Crystal	Symmetry	Case	Theory	Remark	Result
trigonal PdCo9Fe2	P3m1, no. 156	uniaxially strained by -2% along [0001]	DFT (r2SCAN)	-	DOS near EF (about ±0.4 eV) 0.822 states/eV per atom; electron spin polarization in an energy window around EF -68.35 %; largest on-site spin moment 2.841 Bohr magnetons
Fe3As	Pm-3m	-	DFT (r2SCAN)	-	total magnetic moment per atom 2.14 Bohr magnetons per atom
tetragonal InMnTi2	P4/mmm, no. 123	at 2 GPa	DFT (r2SCAN)	-	dilatation ΔV/V -1.401 %
orthorhombic PtFeB2	Amm2, no. 38	fixed FeCoB2 cell	AM05	-	DOS near EF (about ±0.2 eV) 0.481 states/eV per atom; mean carrier speed at the Fermi energy 3.065 10⁵ m/s; electron spin polarization in an energy window around EF -23.04 %; largest on-site spin moment 0.491 Bohr magnetons
monoclinic Hg3Cd2S2Se3	Cm, no. 8	(100) plane strained biaxially by -3.6%	DFT-PBEsol	-	E_strain 16.19 meV per atom; mean in-plane normal stress in the tension-positive convention -2.536 GPa
rhombohedral AgAlF6	R-3, no. 148	-	DFT (r2SCAN)	doubtful: a missing or small moment may come from starting with too little spin, or none	computed band gap 0.00 eV
Pt2Co3	P-3m1	-	DFT-PBEsol	without LO-TO splitting	ω_max(Γ) 261 cm-1
monoclinic Zn2HgMgTeSe3	Cm, no. 8	+3% (001) biaxial strain, out-of-plane dimension fixed	hybrid DFT (HSE06)	-	nearest-neighbor distance averaged over all atoms 2.592 Å; shortest center-to-vertex distance in the Mg coordination polyhedron 2.619 Å; maximum first-shell Mg–neighbour separation r_max 2.816 Å